DFT results

We ran HSE on ZnScGaO4 (R3m) and found that its heat of formation is -2.47 eV per atom.